Calculated properties

crystal; symmetry; method; remark; formation energy [eV per atom]
HfTi3S8; R-3m; PBEsol; -; -1.39
Ag1 Bi3 S6; P-1; AM05; doubtful: it includes the strain energy of another functional's geometry; -0.14